With rSCAN, we obtain for ordered Sn0.5Ge0.5 (space group Pmma) (remark: doubtful: it includes the strain energy of another functional's geometry) a formation energy of 0.07 eV/atom.
With DFT (r2SCAN), we obtain for Pt2AgB (space group R3m) a formation energy of -0.12 eV/atom.
With PET-OMat-S (machine-learned potential), we obtain for ordered CaPb2Se1.5S1.5 (space group Pmmm) a formation energy of -1.04 eV/atom.
With rVV10, we obtain for CdClI (space group P21/m) a formation energy of -1.08 eV/atom.
With DFT (r2SCAN), we obtain for Zn3PdPt2Zr3 (space group P-62m) a formation energy of -0.83 eV/atom.
With OFR2, we obtain for Al2C (space group P-3m1) (remark: doubtful: it includes the strain energy of another functional's geometry) a formation energy of -0.06 eV/atom.
With hybrid DFT (HSE06), we obtain for ordered Ba0.5Sr0.25Ca0.25Se (space group P2/m) a formation energy of -2.24 eV/atom.
With PET-OMAD-S (machine-learned potential), we obtain for CuSiAsS (space group R3m) a formation energy of -0.30 eV/atom.
With PET-OMAD-S (machine-learned potential), we obtain for CdCsAs (space group P4/nmm) a formation energy of -0.43 eV/atom.
With DFT (r2SCAN), we obtain for GeSiC (space group I-4m2) a formation energy of 0.32 eV/atom.
With rev-vdW-DF2, we obtain for In4TeSe2S (space group P2/m) a formation energy of -0.45 eV/atom.
With DFT (LDA), we obtain for KGaH2 (space group Cmcm) (remark: doubtful: it includes the strain energy of another functional's geometry) a formation energy of -0.38 eV/atom.